DFT results

Compound & Symmetry & Case & Functional & DOS near E$_{F}$ (about ±0.2 eV) [states/eV per atom] \\
\hline
Hf6Sn2Ge & P-62m & (10-10) surface, 13.1 Å film & GGA-PBEsol & 0.834 \\
ScAuSn & P63mc & (10-10) surface, 3.9 Å film & HSEsol & 0.549 \\